First-principles data

SnP (P-3m1), (11-20) surface, 8.3 Å film
functional: DFT-LDA
DOS within ~0.2 eV of EF: 0.183 states/eV per atom

half-Heusler MgCuBi (F-43m, No. 216), germanium on the bismuth site, substitution level 1/8
functional: PET-OMat-S (machine-learned potential)
substitutional energy: -0.04 eV

anti-CdI2-type tantalum hemicarbide, (10-10) facet, film 13.5 angstroms in thickness
functional: PET-OMat-S (machine-learned potential)
surface energy σ: 3.24 J m-2

GeP (germanium phosphide), neutral germanium antisite on the phosphorus site (site 3 of 3) in a sheet, supercell size: 36 atoms, chemical potential limit: Ge-rich
functional: GGA-PBE
ΔEf: 1.30 eV

In2AlP3 (P3m1, No. 156), neutral indium interstitial, 24-atom simulation cell
functional: DFT-LDA
calculated energy gap between occupied and unoccupied states: 0.000 eV

HfZrO4 (HZO) (Pmn21, No. 31), neutral zirconium antisite on the hafnium site, 24-atom host supercell, chemical potentials taken from the elemental phases
functional: GGA-PBEsol
ΔEf: 0.37 eV

Ti2N2ClBr (Pmm2), sheet, 3 layers
functional: HSE
calculated Eg: 0.83 eV

AuAg (R-3m, No. 166), zinc on the gold site, dopant: Zn, 6.25%
functional: GGA-PBE
lattice constant a: 2.934 Å
c: 14.39 Å
average distance from the dopant site to its 12 nearest neighbors: 2.900 Å
change in cell volume per atom: -0.366 %